Computed values

Within PBEsol, a (11$\bar{2}$0) slab of In$_5$P$_2$AsSb$_2$ (R3m, rhombohedral) (film 4.4 angstroms in thickness) is found to have an ionization energy of 5.1 eV.

Within r2SCAN, a (11$\bar{2}$0) slab of wurtzite AlP (film 15.5 angstroms in thickness) is found to have an ionization energy of 6.0 eV.

Within BLYP, the (11-20) surface of CuGaAsBr (R3m) (8.1 Å film) is found to have an ionization energy of 5.0 eV.

A (11$\bar{2}$0) slab of LaLuO$_3$ (P3m1, trigonal) (film 7.5 angstroms in thickness) was studied in PBE, where its ionization energy equals 4.2 eV.

Within revPBE+D3(BJ), a neutral Te vacancy (site 3 of 3) in a sheet of Ga2TeSe (36-atom cell) (remark: doubtful) is found to have an ionization energy of 5.2 eV.

Within LDA, a (11$\bar{2}$0) slab of NaLaO$_2$ (R$\bar{3}$m, rhombohedral) (film 5.4 angstroms in thickness) is found to have an ionization energy of 3.6 eV.

Within AM05, a (11$\bar{2}$0) slab of InAl$_2$N$_2$P (P3m1, trigonal) (film 5.2 angstroms in thickness) is found to have an ionization energy of 4.9 eV.

A (10$\bar{1}$0) slab of Sc$_2$InAl$_3$N$_6$ (P31m, trigonal) (film 14.8 angstroms in thickness) was studied in PBEsol, where its ionization energy equals 4.3 eV.

Within r2SCAN, the (010) surface of LaTaO4 (C2/c) (17.1 Å film) is found to have an ionization energy of 7.1 eV.

A sheet of GeSb2Te4 (R3m) (1 layer) was studied in vdW-DF2 (remark: doubtful), where its ionization energy equals 4.7 eV.

A sheet of Sb2SSeTe (R3m) (1 layer) was studied in HSE06@PBE (remark: doubtful), where its ionization energy equals 5.7 eV.

Within revTPSS, an atomically thin sheet of CdSnS$_2$ (R3m, rhombohedral) (thickness 1 layer) (remark: doubtful) is found to have an ionization energy of 6.2 eV.

The (11-20) surface of SnSiGe2 (P3m1) (4.1 Å film, hydrogen-capped) was studied in PBEsol, where its ionization energy equals 5.4 eV.

A (11$\bar{2}$0) slab of In$_2$NAs (P3m1, trigonal) (film 7.7 angstroms in thickness) was studied in r2SCAN, where its ionization energy equals 5.1 eV.

Within HSE06@PBE, a (10$\bar{1}$0) slab of hexagonal GaN (film 11.2 angstroms in thickness) is found to have an ionization energy of 6.5 eV. In experiments on GaN (P63mc), the ionisation energy is 7.5 eV (p-type; sum of electron affinity and band gap).

Within r2SCAN, the (11-20) surface of CsAsF6 (R-3) (7.4 Å film) is found to have an ionization energy of 9.8 eV.

A (110) slab of SrCaTe$_2$ (P4/mmm, tetragonal) (film 16.2 angstroms in thickness) was studied in r2SCAN, where its ionization energy equals 4.7 eV.

A (010) slab of InAlPAs (Pm, monoclinic) (film 6.1 angstroms in thickness) was studied in PBE, where its ionization energy equals 5.2 eV.

A (110) slab of antifluorite Mg$_2$Pb (film 14.7 angstroms in thickness) was studied in r2SCAN, where its ionization energy equals 3.7 eV.

Within PBEsol, a (11$\bar{2}$0) slab of Sn$_2$GeSTe$_2$ (P3m1, trigonal) (film 6.3 angstroms in thickness) is found to have an ionization energy of 4.5 eV.

Within PBE, the (10-10) surface of wurtzite AlAs (P63mc) (13.9 Å film) is found to have an ionization energy of 5.3 eV. Experiment gives AlAs (F-43m) an ionisation energy of 6 eV.

Within PBE, the (001) surface of SnOS (P213) (8.6 Å film) is found to have an ionization energy of 6.0 eV.

A (11$\bar{2}$0) slab of Ga$_4$AlP$_2$As$_3$ (R3m, rhombohedral) (film 7.8 angstroms in thickness) was studied in r2SCAN, where its ionization energy equals 5.4 eV.

Within PBEsol, the (11-20) surface of CuPt-ordered GaAlAs2 (R3m) (8.0 Å film) is found to have an ionization energy of 5.2 eV.

Within PBE0, a (11$\bar{2}$0) slab of Ga$_5$P$_3$As$_2$ (R3m, rhombohedral) (film 5.9 angstroms in thickness) is found to have an ionization energy of 6.0 eV.

Within PBE, the (110) Cs2ScInF6 surface (Fm-3m, cubic) (10.0-Å-thick slab) is found to have an ionization energy of 5.3 eV.

A (010) slab of SnGeN$_2$ (Ima2, orthorhombic) (film 7.7 angstroms in thickness) was studied in PBE, where its ionization energy equals 4.7 eV.

The (001) surface of θ-Al2O3 (C2/m) (21.9 Å film) was studied in PBE, where its ionization energy equals 6.8 eV.

Within LDA, a (001) slab of CdSbS$_2$Cl (Pnma, orthorhombic) (film 19.2 angstroms in thickness) is found to have an ionization energy of 5.5 eV.

A (0001) slab of alpha-quartz GeO$_2$ (P3$_2$21, trigonal) (film 5.7 angstroms in thickness) was studied in PBE, where its ionization energy equals 8.1 eV.

Within r2SCAN, a (110) slab of K$_2$SiF$_6$ (around 12 angstroms thick, outermost fluorine swapped out for hydrogen) is found to have an ionization energy of 6.2 eV.

The (110) surface of zinc-blende CdTe (F-43m) (11.7 Å film) was studied in PBE, where its ionization energy equals 5.3 eV. In the lab, it shows an ionisation energy of 5.79 eV (single crystal, (110) face, 1x1 surface).